DFT-PBEsol predicts that Y₂TiAl₃ in R3̄m (wavelength: 555, thickness: 10) has a yellowness b* of 3, a chroma C* of 3, a share of sunlight that a flat surface absorbs of 43 %, a transmittance of daylight through a film 10 nm thick of 23 %, a width of the hyperbolic range of photon energy of 0.00 eV and a contrast of the reflectance between polarisations at 555 nm of 6 points.
DFT-PBEsol predicts that dinickel phosphide in Fm3̄m (wavelength: 633, thickness: 10) has a yellowness b* of 0.00, a chroma C* of 1, a share of sunlight that a flat surface absorbs of 38 %, a transmittance of daylight through a film 10 nm thick of 40 %, a width of the hyperbolic range of photon energy of 0.00 eV and a contrast of the reflectance between polarisations at 633 nm of 0 points.